Calculated properties

At the r²SCAN level, Ag1 As1 Se2 [P21/c] shows a formation energy of -0.11 eV per atom. As measured, Ag1 As1 Se2 (phase not stated) has a formation enthalpy of -54.4 kJ/mol, or -0.141 eV/atom (298 K, EMF).